Calculated properties

When a (101)-oriented La$_{4}$YGa$_{5}$ surface [P4/mmm, tetragonal] (slab thickness = 3.6 Å) is calculated with DFT-PBEsol, the surface energy σ is 1.19 J m⁻².
When a neutral O vacancy (site 8 of 8) in SrUSe2O8 [P-1] (24-atom cell, from the pure elements) is calculated with SevenNet-0 (machine-learned potential), the ΔE$_{f}$ is 2.30 eV.
We ran DFT-r2SCAN on Ba$_{2}$TiSe$_{4}$ [I4/mmm, tetragonal] and found that its formation enthalpy is -1.91 eV/atom.
When W$_{2}$Mo$_{8}$AlNi [P$\bar{1}$, triclinic] is calculated with HISS, the near-Fermi-level density of states (DOS, window half-width ≈ 0.4 eV) is 0.519 states/eV per atom and the ΔH$_{mix}$ relative to WMo$_{4}$Al (C2/m) and WMo$_{4}$Ni (C2/m) is 9.287 meV per atom.
When a (100)-oriented ordered Cd$_{0.25}$Zn$_{0.75}$S surface [Pmn2$_{1}$, orthorhombic] (slab thickness = 9.6 Å) is calculated with PET-MAD-S 1.6 (machine-learned potential), the surface energy σ is 0.47 J m⁻².
When Si substituting for S (site 2 of 3) in Cu3PS4 [Pmn21] (1 in 16) is calculated with HISS, the calculated width of the largest electronic gap close to E$_{F}$ is 0.737 eV and the calculated energy gap between occupied and unoccupied states is 0.726 eV.
We ran DFT-PBEsol on Ti$_{12}$Zn$_{11}$CoN$_{4}$ [R$\bar{3}$m, rhombohedral] and found that its near-Fermi-level density of states (DOS, window half-width ≈ 0.4 eV) is 0.727 states/eV per atom.
When substitutional Se on the P site (Se$_\text{P}$) in ordered In$_{0.5}$Al$_{0.5}$P$_{0.25}$As$_{0.75}$ [P$\bar{4}$m2, tetragonal] (1 of 4 replaced) is calculated with DFT-r2SCAN, the unit cell dimension a is 4.149 Å, the c-axis lattice parameter is 11.73 Å, the mean dopant–neighbour distance over the 4 closest atoms is 2.713 Å and the relative variation of the volume per atom is 1.415 %.